DFT results

With r2SCAN, we obtain for Ca2YBiO6 (space group R3) (at 600 K) a median MFP of heat-carrying phonons of 30 nm, a median v_g of heat-carrying phonons of 3.0 km s⁻¹ and a median relaxation time τ of the heat carriers of 9.0 ps. Calculations on Na2HPO4·H2O (space group P-1, #2) (at T = 300 K) with r2SCAN yield a median MFP of heat-carrying phonons of 8.2 nm, a median v_g of heat-carrying phonons of 2.7 km s⁻¹ and a median relaxation time τ of the heat carriers of 2.7 ps. With r²SCAN+U, we obtain for Ag2FeScO4 (space group P-3m1, #164) (at T = 600 K) a median MFP of heat-carrying phonons of 17 nm, a median v_g of heat-carrying phonons of 3.8 km s⁻¹ and a median relaxation time τ of the heat carriers of 4.7 ps. Calculations on AgGaSnSe4 (space group I-4, #82) (at T = 600 K) with r²SCAN+rVV10 yield a median MFP of heat-carrying phonons of 29 nm, a median v_g of heat-carrying phonons of 1.6 km s⁻¹ and a median relaxation time τ of the heat carriers of 16 ps. With r²SCAN+U, we obtain for CsNiPdF5 (space group Imma) (at 300 K) a median MFP of heat-carrying phonons of 1.1 nm, a median v_g of heat-carrying phonons of 1.6 km s⁻¹ and a median relaxation time τ of the heat carriers of 0.74 ps. Calculations on AgNiFeF6 (space group P-31c, #163) (at T = 300 K) with r²SCAN+U yield a median MFP of heat-carrying phonons of 6.8 nm, a median v_g of heat-carrying phonons of 1.8 km s⁻¹ and a median relaxation time τ of the heat carriers of 3.9 ps. With r2SCAN, we obtain for PtF4 (space group Fdd2) (at 600 K) a median MFP of heat-carrying phonons of 12 nm, a median v_g of heat-carrying phonons of 1.7 km s⁻¹ and a median relaxation time τ of the heat carriers of 5.8 ps. Calculations on CrGeVO6 (space group P4_2nm, #102) (at T = 300 K) with r²SCAN+U yield a median MFP of heat-carrying phonons of 24 nm, a median v_g of heat-carrying phonons of 4.3 km s⁻¹ and a median relaxation time τ of the heat carriers of 4.6 ps. With r²SCAN+rVV10, we obtain for BaUTe4 (space group C2/m, #12) (at T = 600 K) a median MFP of heat-carrying phonons of 6.5 nm, a median v_g of heat-carrying phonons of 1.5 km s⁻¹ and a median relaxation time τ of the heat carriers of 4.3 ps. Calculations on HgMoO4 (space group C2/c) (at 300 K) with r2SCAN yield a median MFP of heat-carrying phonons of 19 nm, a median v_g of heat-carrying phonons of 2.0 km s⁻¹ and a median relaxation time τ of the heat carriers of 11 ps. With r2SCAN, we obtain for Zn2SnSiAs4 (space group I-42m, #121) (at T = 600 K) a median MFP of heat-carrying phonons of 98 nm, a median v_g of heat-carrying phonons of 2.4 km s⁻¹ and a median relaxation time τ of the heat carriers of 34 ps. With r²SCAN+rVV10, we obtain for Sr3Te2Se (space group Immm, #71) (at T = 300 K) a median MFP of heat-carrying phonons of 31 nm, a median v_g of heat-carrying phonons of 1.9 km s⁻¹ and a median relaxation time τ of the heat carriers of 15 ps. Calculations on Sc2Te3 (space group Fddd) (at 600 K) with r²SCAN+rVV10 yield a median MFP of heat-carrying phonons of 34 nm, a median v_g of heat-carrying phonons of 1.9 km s⁻¹ and a median relaxation time τ of the heat carriers of 16 ps. Calculations on InSn2Se4 (space group I-42d) (at 300 K) with r²SCAN+rVV10 yield a median MFP of heat-carrying phonons of 16 nm, a median v_g of heat-carrying phonons of 1.5 km s⁻¹ and a median relaxation time τ of the heat carriers of 9.9 ps. Calculations on Sn7GeO16 (space group Immm) (at 600 K) with r2SCAN yield a median MFP of heat-carrying phonons of 30 nm, a median v_g of heat-carrying phonons of 3.6 km s⁻¹ and a median relaxation time τ of the heat carriers of 8.1 ps. Calculations on NaGdSe2 (space group R-3m, #166) (at T = 300 K) with r²SCAN+rVV10 yield a median MFP of heat-carrying phonons of 21 nm, a median v_g of heat-carrying phonons of 1.7 km s⁻¹ and a median relaxation time τ of the heat carriers of 12 ps. With r²SCAN+rVV10, we obtain for CsAs4O6I (space group P6/mmm) (at 600 K) a median MFP of heat-carrying phonons of 5.6 nm, a median v_g of heat-carrying phonons of 2.7 km s⁻¹ and a median relaxation time τ of the heat carriers of 1.9 ps. Calculations on MgSn(AsO4)2 (space group C2/m) (at 300 K) with r2SCAN yield a median MFP of heat-carrying phonons of 34 nm, a median v_g of heat-carrying phonons of 3.0 km s⁻¹ and a median relaxation time τ of the heat carriers of 11 ps. With r²SCAN+U, we obtain for ilmenite-type manganese metagermanate (space group R-3, #148) (at T = 300 K) a median MFP of heat-carrying phonons of 54 nm, a median v_g of heat-carrying phonons of 3.9 km s⁻¹ and a median relaxation time τ of the heat carriers of 12 ps. Calculations on BaH2 (space group Pnma) (at 300 K) with r2SCAN yield a median MFP of heat-carrying phonons of 23 nm, a median v_g of heat-carrying phonons of 1.7 km s⁻¹ and a median relaxation time τ of the heat carriers of 14 ps. With r²SCAN+U, we obtain for NiAs2O4 (space group P42/mbc) (at 600 K) a median MFP of heat-carrying phonons of 20 nm, a median v_g of heat-carrying phonons of 2.7 km s⁻¹ and a median relaxation time τ of the heat carriers of 6.9 ps. With r2SCAN, we obtain for Ag2AlBSe4 (space group I-4, #82) (at T = 300 K) a median MFP of heat-carrying phonons of 4.5 nm, a median v_g of heat-carrying phonons of 1.3 km s⁻¹ and a median relaxation time τ of the heat carriers of 3.8 ps. With r²SCAN+rVV10, we obtain for ThTe2I2 (space group C2/m, #12) (at T = 600 K) a median MFP of heat-carrying phonons of 12 nm, a median v_g of heat-carrying phonons of 1.2 km s⁻¹ and a median relaxation time τ of the heat carriers of 8.8 ps. With r2SCAN, we obtain for gallium tantalate (GaTaO4) (space group Pna2_1, #33) (at T = 300 K) a median MFP of heat-carrying phonons of 32 nm, a median v_g of heat-carrying phonons of 2.7 km s⁻¹ and a median relaxation time τ of the heat carriers of 10 ps.